Calculated properties

ωB97M-V//ωB97X-D3(BJ) gives the gas-phase dissociative electron attachment e⁻ + Pt(MeCp)HMe2 → PtHMe2⁻ + MeCp (remark: not checked against measurements) a thermochemical threshold energy at 0 K of 1.30 eV.
G0W0@ωB97X-D3(BJ)//ωB97X-D3(BJ) predicts that gaseous SnCp(OH) (name: (cyclopentadienyl)(hydroxo)tin) (remark: not checked against measurements) has a binding energy of occupied level 14 (counted from the highest, with levels of like energy grouped) of 29.3 eV.
r2SCAN-D4/SMD//B3LYP-D4 with no outer waters gives the aqueous conversion of [Co(C7H3NO4)(H2O)3] (distorted octahedral, quartet, ligand bound by 2 carboxyl O and 1 ring N) to [Co(C7H3NO4)(H2O)2] (trigonal bipyramidal, quartet, ligand bound by 2 carboxyl O and 1 ring N) (balanced by liquid water; ligand, in any protonation state: dipicolinate) (remark: not checked against measurements) a standard Gibbs energy change at 25 °C of 18.9 kJ/mol.
PBEsol ΔSCF on r2SCAN+rVV10 geometries gives a surface Al atom (bonded to 3 O, and to Cl of the adsorbate; 0.4 Å above the adsorbate-free surface's top heavy atom; Al-O 1.71 to 1.81 Å, Al-adsorbate Cl 2.23 Å) beside intact adsorbed SnCl4 on clean α-Al2O3(0001) slab (at a coverage of 0.73/nm²) (remark: its lab check passed, but had no case like this; partly dissociated, with a bond stretched by over 18%; its calibration, in a metal, may not carry over; at best metastable, as a reacted form is lower) a core-level Al 2p3/2 binding energy (from the vacuum level of the adsorbate-free surface, calibrated to one measured line) of 78.69 eV.
RPBE//r2SCAN+rVV10 predicts that the etch step *SbH2 + *SbH → *Sb + SbH3(g) (SbH3 forming from SbH2 and a neighbouring SbH; once the site has reacted with 3 HCl) on adsorbate-free GaSb(110) (1.58 nm² slab model) (remark: not checked against measurements; a better way to the gas may need less; a higher saddle may lie on the way; includes a rearrangement after desorption; other bonds change too; the initial surface may have a lower form; the path doesn't form the gaseous product) has an overall barrier (largest rise from any state to a later one, desorption included) of 1.29 eV.
PBEsol + Kubo-Greenwood gives randomly placed Ru atoms on Al sites in Ru2Al3 (I4/mmm) (12.0 per 100 lattice sites, or 20% of the Al sites, begun with parallel moments, atoms at rest, averaged over directions) (remark: a cell changed shape, which a film might not allow) a residual resistivity of one spin channel alone (spin parallel to the starting moments) of 510 μΩ cm and a residual resistivity of one spin channel alone (spin antiparallel to the starting moments) of 500 μΩ cm.
r2SCAN-D4/SMD//B3LYP-D4 with no outer waters and a literature proton hydration energy gives the acid-base equilibrium Ce(H2PO4)2(H2O)6⁺ = Ce(HPO4)(H2PO4)(H2O)4⁰ + 2 H2O + H⁺ in aqueous medium (ligand, in any protonation state: phosphate) (remark: the same calculation in ωB97M-V/SMD missed its lab check; the method's mean absolute error on like measurements is 4.0 log units; Ce's f orbital was held fixed, which can move it by several kJ/mol) a pKa at 25 °C of 3.7.
r2SCAN+rVV10 gives Mg 2-mer on clean Si(100) reconstructed p(2×2) with buckled dimers (energetically best mounded or standing shape) a shortest Mg-Mg distance within the cluster of 3.09 Å, a shortest distance to a surface Si atom of 2.64 Å, a net Bader charge on the cluster of 1.35 e, a net Hirshfeld spin moment on the cluster of 0.0 μB and an adhesion energy against the free cluster frozen in this shape (positive if bound) of 2.45 eV.